Computed values

## CaBi₂ZrO₆ (calcium bismuth zirconium oxide) in P2₁/c
DFT (r2SCAN) results
atomic volume: 14 A^3/atom

## YTi₆Rh₃ intermetallic in Cmcm, compare: mixture
LDA against the same mixture results
E(compound) − E(competing-phase mixture) in DFT-LDA: 31 meV/atom

## LiVMoO₆ (lithium vanadium molybdenum oxide) in Cm
r²SCAN+U results
density ρ: 3.97 g/cm³
formation energy with respect to competing phases: 11 meV/atom

## (011)-oriented InSbO₄ surface in P2₁2₁2
HSE06, with the vacuum from r²SCAN+rVV10 results
HSE06 ionization potential: 8.73 eV
depth of the HSE06 conduction band edge below the vacuum level at the most stable surface: 6.29 eV